DFT results

α-quartz SiO2 in P3221, Ge on Si's site next to a vacancy of O, net spin 1 μB at charge +1 and 0 μB at charge 0, in a metastable form at charge +1 by DD-r²SCAN (remark: one charge is never the lowest (negative U); other motions may carry the capture; one vibration describes it poorly; such barriers missed their lab check, and real ones can be far lower) => Marcus capture barrier (electron capture at charge +1) 1.34 eV
hexagonal La2O3 in P-3m1, interstitial O, net spin 1 μB at charge -1 and 0 μB at charge -2 by r²SCAN (remark: one charge is never the lowest (negative U); from an extrapolated curve; such barriers missed their lab check, and real ones can be far lower) => Marcus capture barrier (electron capture at charge -1) 1.09 eV
m-HfO2, V(O)-Sr(Hf) associate, on the O site with 3 Hf neighbours at a mean 2.08 Å, net spin 0 μB at charge 0 and 1 μB at charge -1 by DD-r²SCAN (remark: such barriers missed their lab check, and real ones can be far lower) => Marcus capture barrier (electron capture at charge 0) 0.03 eV
4H-SiC, V(Si)-S(C) associate, on the hexagonal site of Si and the quasi-cubic site of C, net spin 1 μB at charge +1 and 2 μB at charge 0 by DD-r²SCAN (remark: the spin is unsure; may be a broken-symmetry spin state; other motions may carry the capture; such barriers missed their lab check, and real ones can be far lower) => Marcus capture barrier (electron capture at charge +1) 1.72 eV
Si-I, Se(Si)-Ge(Si) associate, net spin 1 μB at charge +1 and 0 μB at charge 0 by DD-r²SCAN (remark: such barriers missed their lab check, and real ones can be far lower) => Marcus capture barrier (electron capture at charge +1) 0.85 eV
beta-Ga2O3, O(i) defect, net spin 1 μB at charge -1 and 0 μB at charge -2, in a metastable form at charge -2 by r²SCAN (remark: one charge is never the lowest (negative U); a lower electronic state was found; the carrier changes its orbital on the way; the host also self-traps holes; such barriers missed their lab check, and real ones can be far lower) => Marcus capture barrier (hole capture at charge -2) 0.04 eV
HfZrO4 in Pc, Ti on Hf's site, net spin 0 μB at charge 0 and 1 μB at charge -1 by r²SCAN (remark: such barriers missed their lab check, and real ones can be far lower) => Marcus capture barrier (electron capture at charge 0) 0.02 eV
beta-Si3N4, H(i)-Ti(Si) associate, net spin 0 μB at charge -1 and 1 μB at charge -2 by HISS (remark: such barriers missed their lab check, and real ones can be far lower) => Marcus capture barrier (electron capture at charge -1) 0.30 eV
sapphire (Al2O3), H(i)-Hf(Al) associate, net spin 0 μB at charge +2 and 1 μB at charge +1, in a metastable form at charge +1 by HSE06 (remark: one charge is never the lowest (negative U); the pair isn't bound at some charges; such barriers missed their lab check, and real ones can be far lower) => Marcus capture barrier (electron capture at charge +2) 0.02 eV
wurtzite AlN, H(i)-B(Al) associate, net spin 1 μB at charge 0 and 0 μB at charge -1, in a metastable form at charge 0 by HISS (remark: one charge is never the lowest (negative U); such barriers missed their lab check, and real ones can be far lower) => Marcus capture barrier (hole capture at charge -1) 0.60 eV
monoclinic ZrO2, N(i) defect, net spin 1 μB at charge -2 and 0 μB at charge -3 by DD-r²SCAN (remark: one charge is never the lowest (negative U); the carrier changes its orbital on the way; the host also self-traps holes; such barriers missed their lab check, and real ones can be far lower) => Marcus capture barrier (hole capture at charge -3) 0.35 eV
bixbyite In2O3 in Ia-3, #206, V(In)-Ga(In) associate, on the In site with 6 O neighbours at a mean 2.19 Å and the In site with 6 O neighbours at a mean 2.19 Å, net spin 2 μB at charge +1 and 1 μB at charge 0 by HSE06 (remark: the same atoms are lower as another defect; the carrier changes its orbital on the way; the host also self-traps holes; such barriers missed their lab check, and real ones can be far lower) => Marcus capture barrier (hole capture at charge 0) 0.00 eV